Q: What does HISS+SOC give for LiCu2VSe4 (space group P-42m, tetragonal)?
A: The calculated lowest direct bandgap is 2.163 eV, the GH is 11.32 GPa, the modulus of elasticity (Hill average) is 28.85 GPa, the elastic stiffness constant C11 is 60.45 GPa, the elastic stiffness constant C12 is 11.35 GPa and the elastic stiffness constant C13 is 5.76 GPa.

Task: estimate the HSE06 hybrid DFT result for CsRb3K2As2 (space group P3m1) (at 2 GPa).
Answer: calculated lowest direct bandgap 0.900 eV